Ti₂TaNbC₄ (I4/mmm), silicon atom occupying a carbon lattice site (next to 2 Nb, 2 Ta and 2 Ti), 1 out of 16 / HSE06 / substitution energy 4.1 eV
Mo₂CrRuN₄ (P3̄m1), chlorine atom occupying a nitrogen lattice site (next to 3 Mo and 3 Ru), 1 out of 16 / MACE-MPA-0 (machine-learned potential) / substitution energy 1.6 eV
RuNi7 (Fm-3m), Cu substituting for Ru, 1 in 4 / r²SCAN / substitution energy -0.6 eV
Sr₂PdSn₃ (Fmmm), lithium atom occupying a palladium lattice site, 1 out of 4 / r²SCAN / substitution energy 0.4 eV
Ba₂BiTaO₆ (R3̄), cesium atom occupying a barium lattice site, 1 out of 8 / MACE-MPA-0 (machine-learned potential) / substitution energy 2.7 eV
magnesium boron nitride (P4/mmm), gallium atom occupying a boron lattice site, 1 out of 8 / r²SCAN+rVV10 / substitution energy 3.4 eV
Mo₄GaSe₈ (I4̄m2), tellurium atom occupying a selenium lattice site (3-fold site), 1 out of 16 / SevenNet-l3i5 (machine-learned potential) / substitution energy 0.8 eV
stibnite Sb2S3 (Pnma), Mn substituting for Sb (5-fold site), 1 in 16 / rVV10 / substitution energy 0.0 eV
silver gallium telluride (I4̄2d), indium atom occupying a gallium lattice site, 1 out of 8 / LDA / substitution energy 0.0 eV
Pt₃NiAl₂ (C2/m), iridium atom occupying a platinum lattice site (next to 6 Al, 2 Ni and 4 Pt), 1 out of 18 / HSE06 / substitution energy 0.6 eV
HfZr₂S₄Se₂ (P3m1), lutetium atom occupying a hafnium lattice site, 1 out of 4 / rVV10 (remark: doubtful) / substitution energy 0.0 eV
CaAuAl₂ (Cmcm), zinc atom occupying an aluminum lattice site, 1 out of 16 / PET-OMAD-S (machine-learned potential) / substitution energy 0.2 eV
Ir₂ZnAl (P4/mmm), manganese atom occupying an iridium lattice site, 1 out of 16 / PET-OMat-S (machine-learned potential) / substitution energy 0.5 eV
InAl₂As₃ (Cc), titanium atom occupying an aluminum lattice site (site 1 of 2), 1 out of 12 / PBEsol / substitution energy 0.9 eV
tritin tetroxide (P2₁/c), iridium atom occupying a tin lattice site (6-fold site), 1 out of 12 / r²SCAN+rVV10 / substitution energy 3.7 eV
Y₄C₅ (Pbam), boron atom occupying a carbon lattice site (site 1 of 3), 1 out of 20 / r²SCAN / substitution energy 1.2 eV
wurtzite-stannite Ag₂HgSnSe₄, cadmium atom occupying a mercury lattice site, 1 out of 4 / HSE06 (remark: doubtful: it includes the strain energy of another functional's geometry) / substitution energy -0.9 eV
NbRh₅Si (P4/mmm), iridium atom occupying a rhodium lattice site (11-fold site), 1 out of 20 / MACE-MPA-0 (machine-learned potential) / substitution energy 0.1 eV
Hf3Ge2 (P4/mbm), Ti substituting for Ge, 1 in 12 / HSE06 / substitution energy 2.8 eV
Hf2O (Pnnm), Se substituting for O, 1 in 8 / r²SCAN (remark: doubtful) / substitution energy 5.1 eV
NaBe₄As₃ (P4/mmm), lithium atom occupying a sodium lattice site, 1 out of 8 / HSE06 / substitution energy 0.4 eV
ordered WSe₁.₅Te₀.₅ (P1), sulfur atom occupying a selenium lattice site (site 5 of 6), 1 out of 12 / optB88-vdW (remark: doubtful: it includes the strain energy of another functional's geometry) / substitution energy -0.7 eV
UCu₂Ge₂ (I4/mmm), hafnium atom occupying a uranium lattice site, 1 out of 5 / PET-OMat-S (machine-learned potential) / substitution energy 0.1 eV
ordered WS₁.₅Te₀.₅, vanadium atom occupying a tungsten lattice site (next to 5 S and 1 Te) in a sheet, 1 out of 12 / r²SCAN+rVV10 / substitution energy -0.3 eV
YPd₂Al (P6₃/mmc), cadmium atom occupying an aluminum lattice site, 1 out of 8 / MACE-MPA-0 (machine-learned potential) / substitution energy 0.9 eV
Ag₃SO₄F (P4̄3m), cadmium atom occupying a silver lattice site, 1 out of 12 / r²SCAN (remark: doubtful) / substitution energy -0.9 eV
Sc3ZrGe2C2 (P3m1), Hf substituting for Zr, 1 in 4 / HSE06 / substitution energy 0.0 eV
Ba₂CaMg₃ (P4/mmm), strontium atom occupying a calcium lattice site, 1 out of 4 / r²SCAN / substitution energy 0.0 eV
Ti₂Rh (I4/mmm), sodium atom occupying a titanium lattice site, 1 out of 18 / PET-MAD-S 1.6 (machine-learned potential) / substitution energy 2.7 eV
LaIrSiN (P4/nmm), carbon atom occupying a nitrogen lattice site, 1 out of 8 / PBEsol / substitution energy 2.6 eV
Ba₂CuO₃ (Immm), bismuth atom occupying a copper lattice site, 1 out of 5 / r²SCAN / substitution energy 0.5 eV
monoclinic gallium sesquisulfide (Cc), iodine atom occupying a sulfur lattice site (site 2 of 3), 1 out of 18 / LDA (remark: doubtful: it includes the strain energy of another functional's geometry) / substitution energy 1.5 eV